DFT results

zinc blende BAs, Ta interstitial defect, using elemental reference phases for the atomic chemical potentials by rev-vdW-DF2 with HSE06 band edges (remark: a lower state may be missing; not checked against measurements) -> defect formation energy E^f for a mid-gap Fermi level 5.98 eV, preferred defect charge q with the electron chemical potential at mid-gap 1 e
C + Tc system (two neutral atoms in free space), lowest electronic state found, classical scattering, repulsive part of the potential, C projectile on a stationary Tc target, lab-frame energy by scalar-relativistic r2SCAN (remark: not checked against measurements) -> nuclear stopping cross section at 112 eV 51.3 eV Å², nuclear stopping cross section at 337 eV 93.9 eV Å², nuclear stopping cross section at 1123 eV 149 eV Å², nuclear stopping cross section at 3368 eV 196 eV Å²
InGaZnO4 in P2/m, Li on Zn's site next to W on In's site, with its cations ordered, in its lowest form at each charge by HSE06 hybrid DFT (remark: not checked against measurements) -> Ω_rel for q = +2 with EF at the valence-band maximum 4.9 Å3, relaxation volume of the defect with charge +2, electron chemical potential at the CBM 12.3 Å3, slope of defect formation energy vs. (001) biaxial tensile strain, charge state +2, Fermi level at VBM 205 meV/%, formation energy strain slope, uniaxial tension ∥ [100], q = +2, EF − E_VBM = 0 -8 meV/%
wurtzite-type ZnO containing In at 12.5% of cation sites and charge-balancing cation vacancies at 6.25% of cation sites, zero stress, single Zn₃₉In₆O₄₈ SQS, monodomain state by HSE06 hybrid DFT (remark: not checked against measurements) -> piezoelectric stress coefficient e33 1.33 C/m2, piezoelectric stress coefficient e31 -0.39 C/m2, piezoelectric stress coefficient e15 -0.33 C/m2, effective piezoelectric stress coefficient e31,f of a clamped film -1.09 C/m2